1. amorphous SiO2 surface with an OH density of 4.1 nm⁻², reaction Mo(CO)6 → Mo(CO)5* + CO at a full inhibitor layer of butylphosphonic acid (bound by BuPO3H2 + OH* → PC4H10O3* + H2O; 3.4 per nm²), less one molecule per cell,, supercell area of 1.45 nm²: rev-vdW-DF2//r2SCAN+rVV10 (remark: not checked against measurements; from a constrained structure, not a true saddle; one patch of a glass that a learned potential made; the slab has a lower form) transition-state level, with the zero of energy at the separated reactants 1.75 eV, energy barrier with respect to the adsorbed state 2.52 eV, shift of the transition-state energy by the inhibitor, inhibited less uninhibited surface, each at its best site 1.23 eV
2. amorphous Al2O3 surface with an OH density of 7.2 nm⁻², reaction O-H* + HfCl4 → O-HfCl3* + HCl at a full inhibitor layer of butylphosphonic acid (bound by BuPO3H2 + OH* → PC4H10O3* + H2O; 5.4 per nm²), supercell area of 1.11 nm²: optB88-vdW//r2SCAN+rVV10 (remark: not checked against measurements; from a constrained structure, not a true saddle; one patch of a glass that a learned potential made; the reference layer relaxed to a lower form; the slab has a lower form) transition-state level, with the zero of energy at the separated reactants 6.37 eV, energy barrier with respect to the adsorbed state 6.92 eV, shift of the transition-state energy by the inhibitor, inhibited less uninhibited surface, each at its best site 7.89 eV
3. bare Mo(110), reaction MoCl5 → MoCl5* (between the inhibitors) at a full inhibitor layer of pivalic acid (bound by tBuCOOH → C5H9O* + O* + ½ H2; 2.6 per nm²), 1.54 nm² cell: optB88-vdW//r2SCAN+rVV10 (remark: not checked against measurements; the top may be a constrained point on the way into the layer) transition-state level, with the zero of energy at the separated reactants -0.60 eV
4. amorphous Si3N4 with 4.3 NH2 and 4.3 NH per nm², reaction [C2H2N3]* + MoO2Cl2 → Cl* + [C2H2N3]MoO2Cl at a full inhibitor layer of 1,2,4-triazole (bound by triazole + NH2* → C2H2N3* + NH3; 3.4 per nm²), 1.16 nm² cell: HSE06-D3(BJ)//r2SCAN+rVV10 (remark: not checked against measurements; an unconfirmed saddle; its edge-sharing tetrahedra may be unusually reactive; one patch of a glass that a learned potential made; the slab has a lower form) transition-state level, with the zero of energy at the separated reactants 0.47 eV, energy barrier with respect to the adsorbed state 1.80 eV
5. amorphous HfO2 surface with an OH density of 6.7 nm⁻², reaction O-H* + HfCp(NMe2)3 → O-Hf(C5H5)(NMe2)2* + HNMe2 (HfCp(NMe2)3 = (cyclopentadienyl)tris(dimethylamido)hafnium) at a full inhibitor layer of bis(dimethylamino)dimethylsilane (bound by SiMe2(NMe2)2 + H* → SiC4H12N* + C2H7N; 1.7 per nm²), supercell area of 1.19 nm²: rev-vdW-DF2//r2SCAN+rVV10 (remark: not checked against measurements; one patch of a glass that a learned potential made) transition-state level, with the zero of energy at the separated reactants 1.51 eV, energy barrier with respect to the adsorbed state 2.12 eV, shift of the transition-state energy by the inhibitor, inhibited less uninhibited surface, each at its best site 2.91 eV
6. bare Ru(0001), reaction Ru(EtCp)(dmpd) → C14H19Ru* + H* (by C-H scission; Ru(EtCp)(dmpd) = (2,4-dimethylpentadienyl)(ethylcyclopentadienyl)ruthenium) at a full inhibitor layer of aniline (bound by aniline → C6H6N* + ½ H2; 1.9 per nm²), less one molecule per cell,, 1.57 nm² cell: r2SCAN+rVV10 (remark: not checked against measurements) transition-state level, with the zero of energy at the separated reactants -1.25 eV, energy barrier with respect to the adsorbed state 0.18 eV, shift of the transition-state energy by the inhibitor, inhibited less uninhibited surface, each at its best site 0.40 eV, final-state energy with products adsorbed, relative to reactants at infinite separation -2.10 eV
7. bare TiN(100) slab, reaction iPrOH → C3H7O* + H* (by C-H scission, on the surface's metal atoms; iPrOH = isopropanol), supercell area of 1.16 nm²: RPBE//r2SCAN+rVV10 (remark: r2SCAN+rVV10 missed its lab check on barriers) transition-state level, with the zero of energy at the separated reactants 2.12 eV
8. bare tungsten(110), reaction [C2H3O2]* + MoCp2H2 → H* + [C2H3O2]MoH(C5H5)2* (MoCp2H2 = bis(cyclopentadienyl)dihydridomolybdenum) at a full inhibitor layer of acetic acid (bound by AcOH → C2H3O2* + ½ H2; 7.4 per nm²), supercell area of 1.48 nm²: rev-vdW-DF2//r2SCAN+rVV10 (remark: not checked against measurements; from a constrained structure, not a true saddle) transition-state level, with the zero of energy at the separated reactants 8.86 eV, energy barrier with respect to the adsorbed state 9.30 eV